Computed values

crystal & symmetry & theory & atomic volume [Å^3/atom] \\
\hline
Ga3AlO6 (gallium aluminum oxide) & Cm, #8 & DFT (PBEsol) & 10 \\